{"compound": "clean Ta(110)", "system": "ordered monolayer of the amine C8H19N (R-NH2 → RNH2*, R = octyl), packing density 4.35 molecules/nm², 1 per supercell", "method": "rev-vdW-DF2", "remark": "this kind of calculation missed its lab check; such tilts were far too large", "tilt of the tails from the surface normal [degrees]": 32}
{"compound": "4H-SiC(0001) slab whose top Si atoms each carry one OH", "system": "ordered monolayer of the aminosilane C16H21NSi (O-H* + R-SiMe2(NMe2) → O-SiMe2R* + HNMe2, R = biphenyl-4-yl), packing density 2.04 molecules/nm², 1 per supercell", "method": "rev-vdW-DF2", "remark": "this kind of calculation missed its lab check; on the hexagonally stacked one of this polytype's two terraces; such tilts were far too large; the reference surface relaxed to a lower form", "tilt of the tails from the surface normal [degrees]": 54}
{"compound": "clean Al(111)", "system": "ordered monolayer of the carboxylic acid C12H24O2 (R-COOH → RCOO* + ½ H2, R = undecyl), packing density 3.63 molecules/nm², 1 per supercell", "method": "rev-vdW-DF2", "remark": "this kind of calculation missed its lab check; such tilts were far too large", "tilt of the tails from the surface normal [degrees]": 49}
{"compound": "clean Pt(111)", "system": "ordered monolayer of the alcohol C18H38O (R-OH → RO* + ½ H2, R = octadecyl), packing density 5 molecules/nm², 1 per supercell", "method": "rev-vdW-DF2", "remark": "this kind of calculation missed its lab check; such tilts were far too large", "tilt of the tails from the surface normal [degrees]": 33}